{"formula": "H_i near the a-Al2O3/a-InGaZn4O7 interface", "case": "1.5 Å inside a-Al2O3 from interface 2, coordinated by 1 O (q = +1) or 2 In (q = -1)", "xc": "r²SCAN", "remark": "one site in one model; shallow levels aren't counted", "thermodynamically stable charge state for all Fermi levels in the gap of amorphous InGaZn4O7 [e]": 1}